First-principles data

According to rev-vdW-DF2, CH2CHCH2 on Ir(111) (1.03 nm² surface supercell) has a Φ(θ = 1.0 nm⁻²) of 4.96 eV, an average QTAIM (Bader) charge per adsorbate at 1.0 nm⁻² of -0.02 e, a Φ(θ = 1.9 nm⁻²) of 4.49 eV, an average QTAIM (Bader) charge per adsorbate at 1.9 nm⁻² of -0.10 e, a Φ(θ = 2.9 nm⁻²) of 4.14 eV and an average QTAIM (Bader) charge per adsorbate at 2.9 nm⁻² of -0.14 e.